Simulation summary

MACE-MPA-0 (machine-learned potential) gives the (010) surface of platinum palladium silicide (PtPdSi₂) (space group No. 26) (12.0 Å thick) a γ_surf of 1.75 J m⁻². WC gives the (110) surface of Ag-Y compound AgY (space group No. 221) (15.2 Å thick) (remark: doubtful: it includes the strain energy of another functional's geometry) a γ_surf of 1.11 J m⁻². MACE-MPA-0 (machine-learned potential) predicts that the (100) surface of Ta-W compound TaW (space group No. 65) (9.7 Å thick) has a γ_surf of 3.26 J m⁻². DFT-LDA predicts that a (112̄0)-oriented ordered Mg₀.₅Zn₀.₅O surface (space group No. 156) (6.6 Å thick) (remark: doubtful: it includes the strain energy of another functional's geometry) has a γ_surf of 1.33 J m⁻². PBEsol+D3 gives a (112̄0)-oriented GaAlNP surface (space group No. 156) (5.3 Å thick) (remark: doubtful: it includes the strain energy of another functional's geometry) a γ_surf of 0.98 J m⁻². PW91 predicts that the (101) surface of ruthenium nickel silicide (RuNiSi₄) (space group No. 123) (9.6 Å thick) (remark: doubtful: it includes the strain energy of another functional's geometry) has a γ_surf of 1.22 J m⁻². Experiment gives SiO2 (quartz, P3121) a mean surface energy of 0.78 J/m² (powder). SevenNet-0 (machine-learned potential) predicts that the (0001) surface of low quartz (SiO₂) (5.5 Å thick) has a γ_surf of 2.22 J m⁻². optB88-vdW predicts that a (001)-oriented ordered Ge₀.₅Si₀.₅O₂ surface (space group No. 4) (14.3 Å thick) (remark: doubtful: it includes the strain energy of another functional's geometry) has a γ_surf of 1.57 J m⁻². revTPSS predicts that the (001) surface of argutite (GeO₂) (5.8 Å thick) (remark: doubtful: it includes the strain energy of another functional's geometry) has a γ_surf of 1.48 J m⁻². PET-OMat-S (machine-learned potential) predicts that the (010) surface of InGaAl2P4 (space group Cm) (5.9 Å film) has a γ_surf of 0.79 J m⁻². GGA-PBE gives the (110) surface of Hf-Ti-Fe compound HfTi₂Fe (space group No. 123) (4.2 Å thick) (remark: doubtful: it includes the strain energy of another functional's geometry) a γ_surf of 1.71 J m⁻². BLYP gives a (112̄0)-oriented O3-type NaCrS₂ surface (space group No. 166) (8.8 Å thick) (remark: doubtful: it includes the strain energy of another functional's geometry) a γ_surf of 0.66 J m⁻². MACE-MPA-0 (machine-learned potential) predicts that the (110) surface of W3Mo4 (space group C2/m) (12.9 Å film) has a γ_surf of 3.18 J m⁻². GGA-PBE predicts that the (112̄0) surface of Ni-Hg-Cd-Pb compound NiHg₂CdPb₂ (space group No. 166) (7.0 Å thick) (remark: doubtful: it includes the strain energy of another functional's geometry) has a γ_surf of 0.60 J m⁻². GGA-PBE predicts that a (112̄0)-oriented RbLuOS surface (space group No. 160) (3.7 Å thick) has a γ_surf of 0.23 J m⁻². When GaAs (F-43m) is measured, the surface energy is 0.73 J/m² (single crystal, (110) face, indentation bend fracture). GGA-PBEsol gives a (101̄0)-oriented WZ GaAs surface (6.9 Å thick) a γ_surf of 0.57 J m⁻². GGA-PBE gives the (001) surface of magnesium carbide (MgC₂) (space group No. 139) (11.3 Å thick) a γ_surf of 1.01 J m⁻². DFT-LDA gives the (0001) surface of Nb-Mn compound Nb₂Mn (space group No. 164) (14.2 Å thick) (remark: doubtful: it includes the strain energy of another functional's geometry) a γ_surf of 2.66 J m⁻². As measured, Ag (Fm-3m) has a mean surface energy of 1.14 J/m². GGA-PBE predicts that a (0001)-oriented hcp Ag surface (21.1 Å thick) (remark: doubtful: it includes the strain energy of another functional's geometry) has a γ_surf of 0.72 J m⁻². MACE-MPA-0 (machine-learned potential) predicts that a (010)-oriented ordered Hf₀.₅Zr₀.₅O₂ surface (space group No. 7) (5.2 Å thick) has a γ_surf of 0.85 J m⁻². GGA-PBEsol gives the (010) surface of titanium vanadium silicide (TiVSi₄) (space group No. 38) (5.2 Å thick) a γ_surf of 2.15 J m⁻². GGA-PBEsol predicts that the (112̄0) surface of scandium tantalum carbide (ScTaC₂) (space group No. 166) (6.4 Å thick) (remark: doubtful: it includes the strain energy of another functional's geometry) has a γ_surf of 3.35 J m⁻². DFT-LDA gives the (110) surface of SnPtS4 (space group Imma) (5.1 Å film) (remark: doubtful: it includes the strain energy of another functional's geometry) a γ_surf of 0.69 J m⁻². GGA-PBEsol gives the (101) surface of copper oxide (CuO) (space group No. 131) (12.6 Å thick) a γ_surf of 0.74 J m⁻².